bare Mo(110), Si atom (bonded to 2 H, and to 3 Mo of the surface) of intact adsorbed SiH4, coverage 0.89 per nm² by PBEsol ΔSCF on r2SCAN+rVV10 geometries (remark: not checked against measurements; partly dissociated, with a bond stretched by over 18%; at best metastable, as a reacted form is lower) -> ΔBE(Si 2p3/2) vs. Si bonded to 4 H in gas-phase SiH$_4$, after adding the work function Φ of the adsorbate-free surface -2.22 eV